Compound	System	Theory	Remark	Result
4H-silicon carbide	point defect Bi_{C}, polytype 4H, site C_h, q = +1, N_def = 1E20 cm^-3, carrier scattering excluded	HSE06 (partly with r2SCAN force constants) + T-matrix and Boltzmann transport	the same calculation in r2SCAN missed its lab check on dopants that give free carriers; the defect's scattering is probably a little low; from a small supercell, whose images affect the defect strongly	phonon thermal conductivity normal to the c-axis at 300 K 130 W m-1 K-1; κph(300 K) along c 117 W m-1 K-1
diamond (carbon)	point defect As_{C}, +1 charge state, excluding phonon scattering by free carriers	HSE06 (partly with r2SCAN force constants) + T-matrix and Boltzmann transport	the same calculation in r2SCAN missed its lab check on dopants that give free carriers; from a small supercell, whose images affect the defect strongly	lattice thermal conductivity at 300 K for a defect concentration of 1 × 10¹⁷ cm⁻³ 2590 W m-1 K-1; κph (T = 300 K, n_def = 1 × 10¹⁸ cm⁻³) 2400 W m-1 K-1; κL at 300 K with 1 × 10¹⁹ defects/cm³ 1670 W m-1 K-1; 300 K lattice thermal conductivity at a defect density of 1E20 cm-3 644 W m-1 K-1